{"formula": "WS₂ (0001) with a Bi₂Te₃ (0001) overlayer", "xc": "r2SCAN+rVV10", "work of separation [J/m²]": 0.28, "shortest distance across [Å]": 3.49, "interface dipole [eV]": -0.08}
{"formula": "GaAs (110) with an YNiSb (110) overlayer", "xc": "r2SCAN+rVV10", "work of separation [J/m²]": 1.35, "shortest distance across [Å]": 2.39, "interface dipole [eV]": -0.99}
{"formula": "P42/mnm TaO2(100) on I4/mmm BaO2(001)", "xc": "r2SCAN+rVV10", "remark": "this method failed a lab check: work of separation", "work of separation [J/m²]": 0.36}
{"formula": "PrB₆ (111) with an Ir (111) overlayer", "xc": "r2SCAN+rVV10", "work of separation [J/m²]": 3.59, "shortest distance across [Å]": 2.12, "contact potential [eV]": 1.48}